Ti$_{2}$V$_{2}$O$_{7}$ (C2/m) by r2SCAN+DMFT at 600 K, paramagnetic → largest DMFT instantaneous local moment m$_{inst}$ along the spin quantisation axis 2.13 μ_B, largest long-lived local moment along one axis in paramagnetic DMFT 1.94 μ_B, PM-phase electronic gap within DMFT 1.5 eV
sinhalite (MgAlBO$_{4}$) by r2SCAN → bulk modulus 180 GPa
Cu$_{3}$AlO$_{6}$ (R$\bar{3}$m) by r2SCAN → volumetric mass density 4.00 g/cm3, decomposition energy ΔE$_{d}$ (compound minus competing phases) 147 meV/atom, cohesive energy per atom 4.38 eV/atom
LuGa$_{3}$O$_{6}$ (C2/c) by r2SCAN → volumetric mass density 7.15 g/cm3, decomposition energy ΔE$_{d}$ (compound minus competing phases) 70 meV/atom, cohesive energy per atom 5.47 eV/atom
ScHg2Sn (Cmcm, #63) by r2SCAN+rVV10 → bulk modulus 77 GPa
Ni$_{3}$Sn$_{2}$ (Pmma) by the learned potential PET-OMATPES, at its own relaxed structure and not DFT's → MLIP-relaxed volume 14.97 Å³ per atom, E$_{f}$ (MLIP energies, MLIP-relaxed geometries) -0.188 eV/atom, formation energy with respect to competing phases, with relaxations and energies from the same ML interatomic potential 19 meV/atom [observed: Ni3Sn2 (γ): formation enthalpy = -192.3 kJ/mol]
AlSi (P21/m), no spin by r2SCAN → atomic volume 18.4 Å³ per atom
MnCrOF$_{2}$ (P1) by r2SCAN+U → formation energy per atom -2.46 eV/atom
CuC$_{8}$ (Pmmm) by r2SCAN+rVV10 → magnetization M 0.00 Bohr magnetons per atom
MnZr$_{3}$N$_{5}$ (C2/m) by r2SCAN → volumetric mass density 5.53 g/cm3, decomposition energy ΔE$_{d}$ (compound minus competing phases) 63 meV/atom, cohesive energy per atom 6.39 eV/atom
Mg2FeCoGe2 (P-4m2, #115), double counting: fixed, bands: r2scan, kelvin: 600 by r2SCAN+DMFT at 600 K with a fixed double counting, paramagnetic → DMFT-calculated electronic gap of the paramagnet 0.0 eV, largest long-lived local moment along one axis in paramagnetic DMFT 0.69 μ_B, largest DMFT instantaneous local moment m$_{inst}$ along the spin quantisation axis 1.91 μ_B
NaMnAs (P4/nmm), (001) surface by r2SCAN+rVV10 → IP 2.49 eV